DFT results

Q: What does DFT-PBEsol give for wurtzite BAs [P63mc] (-2.4% biaxial strain in the (0001) plane)?
A: The energy relative to the unstrained cell is 20.19 meV/atom and the mean in-plane stress, positive in tension is -10.31 GPa.

Task: estimate the DFT (r2SCAN) result for orthorhombic W2MoSi6 [#21] (+1.2% isotropic strain within the (100) plane).
Answer: energy relative to the unstrained cell 6.281 meV/atom and mean in-plane stress, positive in tension 6.145 GPa

Q: What does DFT-PBE give for trigonal ordered Cd0.5Mg0.5S0.5Se0.5 [#156] (-0.75% isotropic strain within the (0001) plane)?
A: The energy relative to the unstrained cell is 0.924 meV/atom and the mean in-plane stress, positive in tension is -0.647 GPa.

Task: estimate the DFT (r2SCAN) result for hexagonal-diamond germanium (uniaxial strain ε = +2.4% along [11-20]).
Answer: energy relative to the unstrained cell 5.278 meV/atom and uniaxial stress, positive in tension 3.113 GPa

Q: What does PET-OMAD-S (machine-learned potential) give for hexagonal ordered W0.5Mo0.5N [#187] (+3.6% [1-100]/[0001] shear strain)?
A: The energy relative to the unstrained cell is 12.01 meV/atom and the shear stress is 10.70 GPa.

Q: What does MACE-MPA-0+D3(BJ) (machine-learned potential) give for Na4Cl3Br [I4/mmm] (+1.5% biaxial strain in the (100) plane)?
A: The energy relative to the unstrained cell is 1.794 meV/atom and the mean in-plane stress, positive in tension is 0.806 GPa.

Q: What does GFN1-xTB (tight binding) give for tetragonal ordered Ge0.5Si2.5N4 [#82] (+3% isotropic strain within the (100) plane)?
A: The energy relative to the unstrained cell is 16.45 meV/atom and the mean in-plane stress, positive in tension is 8.169 GPa.

Task: estimate the PET-OMat-S (machine-learned potential) result for orthorhombic W2Co2CuAl3 [#47] (-0.75% isotropic strain within the (100) plane) (remark: doubtful: it relaxed to a cell whose proportions differ from the given one's by over 8%).
Answer: energy relative to the unstrained cell 0.377 meV/atom and mean in-plane stress, positive in tension -0.654 GPa